First-principles data

compound	symmetry	case	theory	remark	electron affinity χ [eV]
cubic perovskite potassium trifluoromanganate	-	(100) surface, KF-terminated, with MnF2 beneath, from the bulk band edges	HSE06	-	0.16
LiBa2Cu3O6	#69	(111) surface, terminated by a half layer of Cu, with O beneath, from the bulk band edges	r2SCAN	-	3.75
ordered Mg0.75Cd0.25O	#31	(010) surface, MgCdO-terminated, with O beneath, from the bulk band edges	r2SCAN	-	3.31
BaP10	#36	(010) surface, BaP-terminated, with 2 P beneath, from the bulk band edges	HSE06	-	2.64
Zn4P6N12Se	#217	(100) surface, terminated by a half layer of P, with 2 Zn beneath, from the bulk band edges	r2SCAN	-	1.86
orthorhombic LaFeO3	Pnma	(100) surface, ending in 2 O over La, from the bulk band edges	HSE06	-	2.85
CaMo2O4	#227	(311) surface, terminated by 2 O (out of 3 O), with O beneath, from the bulk band edges	HSE06	-	1.05
rhombohedral B4C	R-3m	(10-11) surface, ending in half a plane of B over B and 2 B, from the bulk band edges	HSE06	-	3.93
Mg2NiO3	#71	(103) surface, Mg2NiO3-terminated, with Mg2NiO3 beneath, from the bulk band edges	r2SCAN+U	-	1.00
BaAg2SiSe4	I-42m	(001) surface, ending in half a plane of Ag over 2 Se, from the bulk band edges	HSE06	-	3.83
K3GdAs2S8	#15	(010) surface, terminated by a half layer of K, with KS2 beneath, from the bulk band edges	r2SCAN+rVV10	-	2.77
Dy3CuGeS7	#173	(10-10) surface, S-terminated, with S and Dy beneath, from the bulk band edges	r2SCAN	4f levels left out	3.69